DFT results

According to DFT (PBEsol), Ga1 N2 Y1 [P3m1] (ε_biax = +1.2% in the (0001) plane) (remark: without LO-TO splitting) has a highest-frequency Γ mode without LO–TO splitting of 620 cm-1.

At the DFT (PBEsol) level, Ge3In2O6 [I4/mmm] (remark: without LO-TO splitting) shows a highest-frequency Γ mode without LO–TO splitting of 741 cm-1.